{"formula": "tetragonal Sr2TiO4 (distrontium titanate)", "sg": "P4/mmm, no. 123", "xc": "r2SCAN", "magnetic moment per atom [μB per atom]": 0.0}
{"formula": "TaO2(ClO2)", "sg": "P21/m", "xc": "r²SCAN+rVV10", "atomic volume [Å3/atom]": 14}
{"formula": "ScAlC", "sg": "Cmcm", "xc": "r2SCAN", "atomic volume [Å3/atom]": 14}
{"formula": "cubic Ca2Sb3Y2", "sg": "I213, no. 199", "xc": "a learned potential, quasi-harmonic to first order, on a structure that the potential relaxed and DFT didn't", "mean linear thermal expansivity at 300 K calculated with a machine-learned force field (MLFF) [10⁻⁶/K]": 12.8, "MLIP-predicted mean CLTE, 300 K to 1000 K [10⁻⁶/K]": 13.1, "MLIP-predicted mode-averaged Gruneisen parameter at T = 300 K": 1.59, "thermal pressure coefficient αK_T at 300 K (MLIP) [MPa/K]": 2.24, "axial thermal expansivity along a at T = 300 K using a machine-learned force field [10⁻⁶/K]": 12.8, "α_b (300 K, MLIP) [10⁻⁶/K]": 12.8}
{"formula": "cubic LuF3 (lutetium(III) fluoride)", "sg": "Pm-3m, no. 221", "xc": "r2SCAN", "formation energy from the elements [eV per atom]": -4.3, "observed": "LuF3 (Pnma): formation enthalpy -1701 kJ/mol (298 K)"}
{"formula": "cubic AlGaPt", "sg": "F-43m, no. 216", "xc": "r2SCAN", "solar absorptance of a flat surface [%]": 19, "LSPR quality factor −ε′/ε″ (λ = 532 nm)": 2.92, "R at 532 nm [%]": 82, "light transmittance τ_v of a layer of thickness 10 nm under daylight illumination [%]": 54}
{"formula": "tetragonal BiLa5Ru2", "sg": "I4/mcm, no. 140", "xc": "PBEsol", "ρ [g cm⁻³]": 8.26, "total density of states (TDOS) at E_F [per eV per atom]": 1.00}
{"formula": "orthorhombic BeCl4Mg", "sg": "Cmcm, no. 63", "xc": "r²SCAN+rVV10", "ρ [g cm⁻³]": 2.37, "energy relative to the most stable decomposition products [meV atom⁻¹]": 49, "cohesive energy of the solid [eV per atom]": 3.74}
{"formula": "monoclinic CuLaS2", "sg": "P21/c, no. 14", "xc": "r²SCAN+rVV10", "formation energy from the elements [eV per atom]": -1.7}
{"formula": "cubic H6K2Sn", "sg": "Fm-3m, no. 225", "xc": "r²SCAN+rVV10", "formation energy from the elements [eV per atom]": -0.1}
{"formula": "cubic Ca2PbTl", "sg": "Fm-3m, no. 225", "xc": "PBE", "formation energy from the elements [eV per atom]": -0.5}
{"formula": "orthorhombic Cd2F7K3", "sg": "Cmc21, no. 36", "xc": "r2SCAN", "magnetic moment per atom [μB per atom]": 0.0}
{"formula": "tetragonal LiMgPS4", "sg": "I-4, no. 82", "xc": "PBEsol", "maximum thickness-shear mode (TSM) coupling k² [%]": 6.7, "maximum e31,f [C/m²]": 0.40, "(e31,f²/ε)_max [GPa]": 2.4}
{"formula": "trigonal Cu3RbS2", "sg": "P-3m1, no. 164", "xc": "r²SCAN+rVV10", "electric field gradient V_zz at the Cu site [10²¹ V/m²]": -8.48, "copper quadrupole asymmetry parameter": 0.02, "⁶³Cu NQR frequency [MHz]": 22.55, "quadrupolar coupling constant C_Q of copper-63 [MHz]": 45.09}
{"formula": "tetragonal B2BaIr2", "sg": "I4/mmm, no. 139", "xc": "r2SCAN", "ρ [g cm⁻³]": 10.15, "energy relative to the most stable decomposition products [meV atom⁻¹]": -32, "cohesive energy of the solid [eV per atom]": 6.34, "total density of states (TDOS) at E_F [per eV per atom]": 0.23}
{"formula": "trigonal BiCsSe3Sn", "sg": "P3m1, no. 156", "xc": "r²SCAN+rVV10", "remark": "without LO-TO splitting", "top zone-centre optical mode [cm-1]": 178}
{"formula": "tetragonal CeO8PbV2", "sg": "I-4m2, no. 119", "xc": "r2SCAN", "high-frequency dielectric constant": 6.28, "lowest optical phonon frequency [cm-1]": 65, "highest phonon frequency at Γ with the non-analytical term correction [cm-1]": 918, "maximum principal refractive index n_max": 2.64, "largest principal Born effective charge of V [e]": 7.40}
{"formula": "Rh2Pd2Be3Al", "sg": "P4/mmm", "xc": "r2SCAN", "magnetic moment per atom [μB per atom]": 0.0}
{"formula": "cubic PaTc2Zr", "sg": "Fm-3m, no. 225", "xc": "r2SCAN", "atomic volume [Å3/atom]": 19}
{"formula": "cubic Cs2HfI6 (cesium hexaiodohafnate)", "sg": "Fm-3m, no. 225", "xc": "HSE06", "computed bandgap [eV]": 3.0}
{"formula": "orthorhombic CuLuSe3Zn", "sg": "Cmc21, no. 36", "xc": "r2SCAN", "formation energy from the elements [eV per atom]": -1.1}
{"formula": "trigonal Br3Cl3Li4Na2", "sg": "P3m1, no. 156", "xc": "r2SCAN", "remark": "without LO-TO splitting", "top zone-centre optical mode [cm-1]": 457}
{"formula": "orthorhombic P4PdS5", "sg": "Pbca, no. 61", "xc": "r²SCAN+rVV10", "magnetic moment per atom [μB per atom]": 0.0}
{"formula": "LuOBr", "sg": "P4/nmm", "xc": "r2SCAN", "ρ [g cm⁻³]": 7.38, "cohesive energy of the solid [eV per atom]": 5.97}
{"formula": "tetragonal FeIr4Rh", "sg": "P4/mmm, no. 123", "xc": "r2SCAN", "√⟨v_F²⟩ [10⁵ m/s]": 4.45}
{"formula": "hexagonal zinc thioindate", "sg": "P3m1, no. 156", "xc": "r²SCAN+rVV10", "energy separation between the highest and second-highest valence bands at the VBM k-point [eV]": 0.00, "minimum energy separation to the next conduction band for states near the CBM [eV]": 1.44, "minimum VB1–VB2 splitting over states near the VBM [eV]": 0.00, "mean valence-band hole mass parallel to the layers [m₀]": 0.54}
{"formula": "triclinic NNbO3Ti", "sg": "P-1, no. 2", "xc": "DD-r²SCANH with spin-orbit coupling", "DD-r²SCANH direct–fundamental gap difference E_g,dir − E_g [eV]": 0.25}
{"formula": "monoclinic HoN3O9", "sg": "P21/c, no. 14", "xc": "r2SCAN", "high-frequency dielectric constant": 2.59}
{"formula": "BaTaO2N", "sg": "P4mm", "xc": "DD-r²SCANH with spin-orbit coupling", "DD-r²SCANH direct–fundamental gap difference E_g,dir − E_g [eV]": 0.18}
{"formula": "monoclinic Bi3PbPt2", "sg": "Pm, no. 6", "xc": "r2SCAN", "magnetic moment per atom [μB per atom]": 0.0}
{"formula": "triclinic Na2Te4O9 (disodium tetratellurite)", "sg": "P-1, no. 2", "xc": "HSE06", "computed lowest direct bandgap [eV]": 4.39}
{"formula": "orthorhombic BaBi2Pd", "sg": "Cmcm, no. 63", "xc": "r²SCAN+rVV10, for the best-conducting or the mean polarisation", "energy of the lowest-lying plasmon mode for the most conducting or the mean polarization [eV]": 10.55}